* Cu substituting for Ni at the coincidence interface of Si-terminated NiSi2(111) with Ti-terminated TiN(111), one solute atom per 0.88 nm², matched at 7:12 surface cells, rotated by 10.9°, TiN strained by -2.8% and -2.8%: PBEsol (remark: not checked against measurements; an idealized interface, with no sites tried inside the TiN) lowest segregation energy, referenced to a substitutional site in bulk NiSi2 (negative values favour segregation) -0.65 eV